DD-PBE0 on HSE06 geometries predicts that the N interstitial (N(i)) in monoclinic zirconia (P21/c) (charge +2, spin 1/2, about C1 symmetry, nucleus: Zr with 7 O at 2.03 to 2.28 Å, 2.96 Å from the atom with the most spin) (remark: the isotropic part is numerically unsure by about 3 MHz; the isotropic part lacks core polarization) has an isotropic component of the ⁹¹Zr hyperfine tensor of -14.1 MHz.